When CdHg₄STe₄ (Imm2, no. 44) (on the lattice of MgHg4STe4) is calculated with SOGGA, the theoretical E_gap is 0.0 eV.
When LuNaPo₂ (R3̄m, no. 166) (+2.4% uniaxial strain along [11-20]) is calculated with r2SCAN, the strain energy is 3.134 meV atom⁻¹ and the longitudinal stress in uniaxial tension (+) or compression (−) is 1.258 GPa.